First-principles data

Within RPBE//rev-vdW-DF2, the reaction SiH3CH3* → SiH2CH3* + H* on Si-terminated MnP-type RhSi(011) (axes b < a < c) precovered with 4.4 PF3 per nm² (1.58 nm² surface supercell) is found to have an activation barrier for the back reaction starting from separately adsorbed products of 0.31 eV.
the reaction CH3CH2I* → C2H5* + I* on Rh(111) precovered with 1.9 acac per nm² (1.57 nm² cell, acac: acetylacetonate) was studied in RPBE//rev-vdW-DF2, where its activation barrier for the back reaction starting from separately adsorbed products equals 1.75 eV.
the reaction HCOOH* → CHOH* + O* on Ru(0001) precovered with 1.9 (Cp) per nm² (1.59 nm² cell) was studied in optB88-vdW//rev-vdW-DF2 (remark: the same calculation in rev-vdW-DF2 missed its lab check on clean surfaces' barriers; an adsorbed state may be short-lived), where its activation barrier for the back reaction starting from separately adsorbed products equals 1.27 eV.
H₂* → 2 H* on Al/Ir-terminated IrAl(110) with 8.8 Cl atoms per nm² preadsorbed (1.02 nm² surface supercell) was studied in r²SCAN+rVV10//rev-vdW-DF2 (remark: the same calculation in rev-vdW-DF2 missed its lab check on clean surfaces' barriers; the surface itself rearranges; the barrier may be too low, as DFT didn't follow the whole path), where its activation barrier for the back reaction starting from separately adsorbed products equals 1.95 eV.
the reaction Si3H8* → SiH3SiH2SiH2* + H* on Si-terminated tetragonal WSi2(112) precovered with 14.5 Si per nm² (1.24 nm² cell) was studied in rev-vdW-DF2 (remark: this method missed its lab check on clean surfaces' barriers; the surface itself rearranges; an adsorbed state may be short-lived; the barrier may be far too high, as the path may not begin at the reactant's lowest pose; the search may have missed a lower arrangement of the layer), where its activation barrier for the back reaction starting from separately adsorbed products equals 1.81 eV.
Within optB88-vdW//rev-vdW-DF2, the reaction SiH3Cl* → SiH3* + Cl* on Si-terminated PtSi(011) (axes b < a < c) precovered with 5.1 F per nm² (1.58 nm² cell) (remark: the same calculation in rev-vdW-DF2 missed its lab check on clean surfaces' barriers; the surface itself rearranges; the layer rearranges into a higher form than its reference, and a lower one may exist) is found to have an activation barrier for the back reaction starting from separately adsorbed products of 1.32 eV.
Within RPBE//rev-vdW-DF2, bond scission SiH₂Cl₂* → SiHCl₂* + H* on the δ-Ni₂Si(100) slab (b < a < c) terminated in Ni and precovered with 22.9 Ni per nm² (1.05 nm² surface supercell) (remark: the saddle is mainly another motion than the bond's breaking) is found to have an activation barrier for the back reaction starting from separately adsorbed products of 1.87 eV and an E_a,app (from the gas-phase reactant) of 0.07 eV.
Si₃H₈(ads) → SiH₃SiH₂SiH₂(ads) + H(ads) on Si-terminated CoSi₂(111), iPr-dad-precovered at 0.7 nm⁻² (1.49 nm² cell, iPr-dad: 1,4-diisopropyl-1,4-diazabutadiene) was studied in rev-vdW-DF2 (remark: this method missed its lab check on clean surfaces' barriers; an adsorbed state may be short-lived), where its activation barrier for the back reaction starting from separately adsorbed products equals 1.52 eV.
cleavage of SiH₃CH₃* into SiH₂CH₃* + H* on a TaSi₂(10-12) slab terminated by Si and pre-covered by 7.9 CH₃ per nm² (1.53 nm² surface supercell) was studied in optB88-vdW//rev-vdW-DF2 (remark: the same calculation in rev-vdW-DF2 missed its lab check on clean surfaces' barriers; the surface itself rearranges; the layer rearranges into a higher form than its reference, and a lower one may exist; an adsorbed state may be short-lived; the layer has a lower arrangement that the search missed; counts from the reactant's rearranged layer; the top may be too high, as its layer is in a higher form than the reactant's; only an estimate, as no saddle converged), where its activation barrier for the back reaction starting from separately adsorbed products equals 0.67 eV.
Within optB88-vdW//rev-vdW-DF2, the surface reaction SiH₃Cl(ads) → SiH₃(ads) + Cl(ads) on Co/Si-terminated CoSi(100) initially covered with PF₃ at 4.3 per nm² (1.17 nm² surface supercell) (remark: the same calculation in rev-vdW-DF2 missed its lab check on clean surfaces' barriers) is found to have an activation barrier for the back reaction starting from separately adsorbed products of 0.87 eV, an E_a,app (from the gas-phase reactant) of -0.31 eV and a TS energy shift, covered minus clean surface, gas-referenced of 0.80 eV.
the elementary step SiH₂I₂* → SiH₂I* + I* on NiSi(111) (Ni/Si termination, Cl precoverage 6.9 nm⁻²) (1.16 nm² surface supercell) was studied in optB88-vdW//rev-vdW-DF2 (remark: the same calculation in rev-vdW-DF2 missed its lab check on clean surfaces' barriers; the barrier may be too low, as DFT didn't follow the whole path), where its activation barrier for the back reaction starting from separately adsorbed products equals 1.57 eV and its E_a,app (from the gas-phase reactant) equals 0.79 eV.
the reaction H2O* → OH* + H* on Ir(211) precovered with 9.1 O per nm² (1.09 nm² cell) was studied in optB88-vdW//rev-vdW-DF2 (remark: the same calculation in rev-vdW-DF2 missed its lab check on clean surfaces' barriers; the layer rearranges into a lower form than its reference; the layer rearranges into a higher form than its reference, and a lower one may exist; the layer has a lower arrangement that the search missed; the search may have missed a lower arrangement of the layer), where its activation barrier for the back reaction starting from separately adsorbed products equals 0.62 eV.
Within r²SCAN+rVV10//rev-vdW-DF2, the reaction Ti(CH3)Cl* → TiCl* + CH3* on Al-terminated Al3Ti(110) precovered with 5.7 Al(CH3) per nm² (1.4 nm² cell) (remark: the same calculation in rev-vdW-DF2 missed its lab check on clean surfaces' barriers; the layer rearranges into a lower form than its reference; the layer has a lower arrangement that the search missed; the saddle has no imaginary mode on a rigid slab; the search may have missed a lower arrangement of the layer) is found to have an activation barrier for the back reaction starting from separately adsorbed products of 0.78 eV.
Within optB88-vdW//rev-vdW-DF2, the reaction RuCl* → Ru* + Cl* on Ru/Si-terminated CsCl-type RuSi(110) precovered with 14.4 Si per nm² (0.97 nm² surface supercell) (remark: the same calculation in rev-vdW-DF2 missed its lab check on clean surfaces' barriers; the surface itself rearranges) is found to have an activation barrier for the back reaction starting from separately adsorbed products of 0.36 eV and a TS energy shift, covered minus clean surface, gas-referenced of -2.34 eV.
Within optB88-vdW//rev-vdW-DF2, the decomposition of adsorbed SiH₃CH₃ to adsorbed SiH₂CH₃ and adsorbed H on silicon-terminated C54 TiSi₂(111) with 17.6 preadsorbed titanium atoms per square nanometer (1.36 nm² surface supercell) (remark: the same calculation in rev-vdW-DF2 missed its lab check on clean surfaces' barriers; the program warned about an electronic state; an adsorbed state may be short-lived) is found to have an activation barrier for the back reaction starting from separately adsorbed products of 0.82 eV.
the surface reaction Al(CH₃)₂Cl_ad → Al(CH₃)₂_ad + Cl_ad on Al-terminated Al₃Ta(110) in the presence of 8.6 coadsorbed C per nm² (1.4 nm² surface supercell) was studied in optB88-vdW//rev-vdW-DF2 (remark: the same calculation in rev-vdW-DF2 missed its lab check on clean surfaces' barriers; the surface itself rearranges; the layer rearranges into a higher form than its reference, and a lower one may exist; the layer rearranges into a lower form than its reference; the layer has a lower arrangement that the search missed; may include a further rebuilding of the surface; further bonds break past the saddle), where its activation barrier for the back reaction starting from separately adsorbed products equals 1.07 eV.
the surface reaction N(CH₃)₂_ad → CH₃NCH₂_ad + H_ad on Si-terminated NbSi₂(10-12) in the presence of 5.9 coadsorbed N per nm² (1.53 nm² surface supercell) was studied in optB88-vdW//rev-vdW-DF2 (remark: the same calculation in rev-vdW-DF2 missed its lab check on clean surfaces' barriers; the surface itself rearranges; the layer rearranges into a lower form than its reference; the layer has a lower arrangement that the search missed; the barrier may be too low, as DFT didn't follow the whole path), where its activation barrier for the back reaction starting from separately adsorbed products equals 1.20 eV.
Within r²SCAN+rVV10//rev-vdW-DF2, the reaction Si2Cl6* → SiCl2SiCl3* + Cl* on Si-terminated IrSi(011) (axes b < a < c) precovered with 10.2 P per nm² (1.57 nm² cell) (remark: the same calculation in rev-vdW-DF2 missed its lab check on clean surfaces' barriers; the surface itself rearranges; the layer rearranges into a higher form than its reference, and a lower one may exist; an adsorbed state may be short-lived; the saddle has no imaginary mode on a rigid slab; DFT didn't follow the whole path) is found to have an activation barrier for the back reaction starting from separately adsorbed products of 0.43 eV.
Within rev-vdW-DF2, the surface reaction H₂(ad) → 2 H(ad) on Mo(110) with coadsorbed PF₃ (3.6 nm⁻²) (1.12 nm² surface supercell) (remark: this method missed its lab check on clean surfaces' barriers) is found to have an activation barrier for the back reaction starting from separately adsorbed products of 1.04 eV.
Within optB88-vdW//rev-vdW-DF2, HCN(ad) → CH(ad) + N(ad) on Al/Co-terminated CoAl(110) precovered with 14.3 × 10¹⁴ Al atoms/cm² (0.91 nm² surface supercell) (remark: the same calculation in rev-vdW-DF2 missed its lab check on clean surfaces' barriers; the surface itself rearranges) is found to have an activation barrier for the back reaction starting from separately adsorbed products of 2.66 eV.
Within r²SCAN+rVV10//rev-vdW-DF2, the reaction H2* + Cl* → HCl* + H* on Al/Rh-terminated RhAl(110) precovered with 6.9 Cl per nm² (1.01 nm² cell) (remark: the same calculation in rev-vdW-DF2 missed its lab check on clean surfaces' barriers; an adsorbed state may be short-lived) is found to have an activation barrier for the back reaction starting from separately adsorbed products of 0.69 eV.
the dissociation of adsorbed Si₂H₆ into adsorbed SiH₃SiH₂ and H on Br-covered, Si-terminated tetragonal MoSi₂(112) (6.5 Br nm⁻²) (1.24 nm² surface supercell) was studied in r²SCAN+rVV10//rev-vdW-DF2 (remark: the same calculation in rev-vdW-DF2 missed its lab check on clean surfaces' barriers; the surface itself rearranges; the layer rearranges into a higher form than its reference, and a lower one may exist; the layer has a lower arrangement that the search missed), where its activation barrier for the back reaction starting from separately adsorbed products equals 0.99 eV.